Calculated properties

According to sX-LDA, O (P4₂/mnm, no. 136) (at 8 GPa) has a calculated band gap of 4.11 eV.
At the r2SCAN+SOC level, Ta₂BaKO₆ (Fm3̄m, no. 225) shows a calculated band gap of 0.00 eV.
According to hybrid DFT (HSE06), CuPtCe₂Mg₄ (Amm2, no. 38) has a calculated band gap of 0.00 eV.
According to hybrid DFT (HSE06), V4Fe2NiPtSn4 (I-4) (on the lattice of Nb4Fe2NiPtSn4) has a calculated band gap of 0.83 eV.